First-principles data

Task: estimate the r2SCAN+U result for BaMnF6 [R-3m, #166].
Answer: gain of a spin spiral over the lowest collinear order 0.0 meV per magnetic atom, angle from collinear of the spiral's nearest spins that turn 0.00 ° and twist of the spin spiral 0 ° per nm

Q: What does r2SCAN+rVV10 give for SrTaCu2As3 [P2221, #17]?
A: The formation energy is -0.55 eV per atom.

Q: What does DFT-r2SCAN give for Cu3MoO3 [Pmm2, #25]?
A: The calculated band gap is 0.00 eV.

Task: estimate the optB86b-vdW result for Be2PdI6 [C2/m].
Answer: formation energy -0.42 eV per atom